{"formula": "amorphous InGaZnO₄ (a-InGaZnO₄)", "case": "O atom (bonded to 1 In and 2 Zn at 1.88 to 2.07 Å), defect-free, quenched sample 5", "xc": "r²SCAN with semicore states", "remark": "such values missed their lab check; a learned potential made the glass", "¹⁷O quadrupolar coupling constant C_Q [MHz]": 2.76}